Crystal	Symmetry	Case	Functional	Result
CdHgS2	Ibam, #72	gap: HSE06, wavelength: 589, thickness: 500	r2SCAN+rVV10 with independent particles and HSE06's gap	high-frequency dielectric constant ε∞ in the independent-particle approximation 6.32
PtSeTl	P2_13, #198	-	the learned potential PET-MAD, at its own relaxed structure and not DFT's	MLIP-relaxed volume 24.98 Å3/atom; formation energy of the structure optimised solely with a machine-learnt potential -0.233 eV atom⁻¹; energy above hull after MLIP-only relaxation 199 meV atom⁻¹
BrLu	R-3m, #166	-	r2SCAN+rVV10	formation energy -1.35 eV atom⁻¹
Bi2BrSe	R-3m, #166	-	r2SCAN+rVV10	crystal density 7.22 g/cm3; decomposition energy (negative if stable) 26 meV atom⁻¹; cohesion energy 2.77 eV atom⁻¹; total density of states (TDOS) at EF 0.09 per eV per atom